{"compound": "dried amorphous SiO2 surface exposing strained Si sites (free OH density 1.4 nm⁻²)", "system": "reaction BCl3 → BCl2* + Cl* (opening one of the surface's Si-O bonds), 1.45 nm² periodic slab model", "method": "r2SCAN+rVV10", "remark": "one patch of a glass that a learned potential made; the slab has a lower form", "Bader charge of the reacting Si atom at the transition state [e]": 3.30, "Bader charge of the reacting O atom at the transition state [e]": -1.64, "Bader charge of the reacting B atom at the transition state [e]": 2.13, "Bader charge of the reacting Cl atom at the transition state [e]": -0.71}